Simulation summary

With MACE-MPA-0 (machine-learned potential), we obtain for ZrSn3O8 in I-42m (remark: doubtful: the cell and its end members may not have kept one structure) an enthalpy of mixing ΔH_mix from the P42/nmc end members SnO2 and ZrO2 of 5.011 meV/atom.

Calculations on ZrSnO4 in I4_1/a, #88 with RPBE (remark: doubtful: it includes the strain energy of another functional's geometry) yield an enthalpy of mixing ΔH_mix from the P42/nmc end members SnO2 and ZrO2 of -15.32 meV/atom.